First-principles data

Q: What does transition-state theory on rev-vdW-DF2//r2SCAN+rVV10 give for the reaction O-H* + Ru(tmm)(CO)3 → O-Ru(CO)3(tmm·H)* (Ru(tmm)(CO)3 = tricarbonyl(trimethylenemethane)ruthenium) at a full inhibitor layer of tris(dimethylamino)(methyl)silane (bound by SiMe(NMe2)3 + H* → SiC5H15N2* + C2H7N; 1.4 per nm²) on amorphous SiO2 with 4.1 OH per 100 Å² of surface (in-plane cell area 1.45 nm², pressure of the gas 10 Pa) (remark: not checked against measurements; from a constrained structure, not a true saddle; one patch of a glass that a learned potential made; the product can fall back, so it assumes a further step that takes 1 s; the slab has a lower form; with estimated vibrations)?
A: The log10(net TOF / s⁻¹) at 150 °C, without competing reactions is -15.6, the log10(net TOF / s⁻¹) at 250 °C, without competing reactions is -15.4 and the log10(net TOF / s⁻¹) at 350 °C, without competing reactions is -15.2.